## Nb₄PtC₂ (#63)
r2SCAN meta-GGA results
interband ε2 (0.5 eV): 82
interband ε2 (0.75 eV): 70
interband ε2 (1 eV): 51
interband ε2 (1.25 eV): 40
interband ε2 (1.5 eV): 32
interband ε2 (2 eV): 22

## (H₃O)Ga(H₅O₂)F₅·2H₂O (#7)
r2SCAN+rVV10 results
computed least direct gap: 6.39 eV

## Tl₂SeBr₆ (#87)
r2SCAN+rVV10 results
elastic constant (C16): -2.1 GPa

## Pt₅AlSn (#123)
r2SCAN meta-GGA results
reflectance (450 nm): 68 %
reflectance (550 nm): 60 %
reflectance (633 nm): 63 %
reflectance (650 nm): 63 %